Calculations on Nb-site W in cubic Al1 Co1 Nb1 Ta1 [F-43m, #216] (1 of 8 replaced) with DFT-PBEsol yield a substitution energy of -0.08 eV.
Calculations on S-site N (next to 3 W) in hexagonal Mo1 S4 W1 [P-6m2, #187] (1 of 16 replaced) with PET-OMat-S (machine-learned potential) (remark: doubtful: it includes the strain energy of another functional's geometry) yield a substitution energy of 1.59 eV.
Calculations on Sb substituting for Si (site 2 of 3) in CSi7 [R3] (1 in 28) with RPBE (remark: doubtful: it includes the strain energy of another functional's geometry) yield a substitution energy of 1.77 eV.
With DFT-PBEsol, we obtain for vanadium-site In in rhombohedral C2 Si1 V1 [R3m, #160] (1 of 7 replaced) (remark: doubtful) a substitution energy of 1.44 eV.
With PET-OMat-S (machine-learned potential), we obtain for Sn substituting for Al in TaRu2Al [P4/mmm] (1 in 8) a substitution energy of 1.70 eV.
Calculations on Cu-site Ni in tetragonal Al4 Cu1 Ru1 [I422, #97] (1 of 4 replaced) with TPSS (remark: doubtful: it includes the strain energy of another functional's geometry) yield a substitution energy of -0.79 eV.
With PET-OMat-S (machine-learned potential), we obtain for Hf-site Ta in tetragonal Hf1 N2 Ti1 [P4/mmm, #123] (1 of 8 replaced) a substitution energy of 1.46 eV.
With DFT-r2SCAN, we obtain for P-site S in hexagonal C1 Nb2 P1 [P6₃/mmc, #194] (1 of 8 replaced) a substitution energy of -0.19 eV.
With DFT-PBEsol, we obtain for Ge-site N in hexagonal Ge1 Si1 [P-6m2, #187] (doped at 1 in 18, biaxially strained by +0.8% in the (0001) plane) a substitution energy of 1.60 eV.
With SevenNet-0 (machine-learned potential), we obtain for Ru-site Sb in orthorhombic K1 La1 O6 Ru2 [Amm2, #38] (1 of 6 replaced) a substitution energy of -1.38 eV.
With DFT-r2SCAN, we obtain for P-site C (next to 3 Ta and 3 W) in trigonal Mo1 P3 Ta1 W1 [P3m1, #156] (1 of 12 replaced) a substitution energy of 1.76 eV.
With DFT (LDA), we obtain for vanadium-site Sn in tetragonal LaVO₄ (1 of 6 replaced) (remark: doubtful: it includes the strain energy of another functional's geometry) a substitution energy of 6.92 eV.
With DFT-r2SCAN, we obtain for Ti-site Mn in orthorhombic C4 Hf3 Ti1 [Cmmm, #65] (1 of 4 replaced) (remark: doubtful: it includes the strain energy of another functional's geometry) a substitution energy of 3.01 eV.
With rev-vdW-DF2, we obtain for W-site Fe in trigonal Mo1 S2 Te2 W1 [P3m1, #156] (1 of 4 replaced) a substitution energy of 1.40 eV.
With DFT-PBE, we obtain for Al substituting for Hg (next to 3 Se and 1 Te) in Hg2SeTe [R3m] (1 in 14) a substitution energy of -0.83 eV.
Calculations on Ga-site Pb in cubic Fe1 Ga1 [Pm-3m, #221] (1 of 16 replaced) with DFT-r2SCAN (remark: doubtful) yield a substitution energy of 2.02 eV.
With DFT-r2SCAN, we obtain for Ge-site Al (site 1 of 4) in monoclinic Ge4 Se1 Sn3 Te6 [Cm, #8] (1 of 12 replaced) (remark: doubtful) a substitution energy of -0.10 eV.
With DFT (LDA), we obtain for Si-site Co (site 1 of 8) in monoclinic C1 Ge2 Si4 [Cm, #8] (1 of 16 replaced) a substitution energy of 0.60 eV.
With DFT-PBE, we obtain for Cl substituting for S (4-fold site) in LaMo6S8 [R-3] (1 in 16) a substitution energy of 0.29 eV.
Calculations on Te-site Bi (next to 2 Cd and 2 Hg) in monoclinic Cd1 Hg1 S1 Te1 [P2, #3] (1 of 6 replaced) with DFT-PBE yield a substitution energy of 1.09 eV.
With rSCAN, we obtain for Bi-site Sb (next to 2 La, 7 Li and 1 Y) in monoclinic Bi4 La1 Li6 Y1 [P2/m, #10] (1 of 8 replaced) (remark: doubtful: it includes the strain energy of another functional's geometry) a substitution energy of -0.47 eV.
Calculations on P substituting for S (next to 3 W) in TaWS2Se2 [P3m1] (1 in 8) with PBE+D3(BJ) yield a substitution energy of 1.69 eV.
Calculations on B substituting for Si (site 2 of 2) in alpha-Si3N4 [P31c] (1 in 12) with PET-OMat-S (machine-learned potential) yield a substitution energy of 2.06 eV.
Calculations on Bi substituting for Si in A15 Mo3Si [Pm-3n] (1 in 8) with DFT-PBEsol (remark: doubtful: it includes the strain energy of another functional's geometry) yield a substitution energy of 3.69 eV.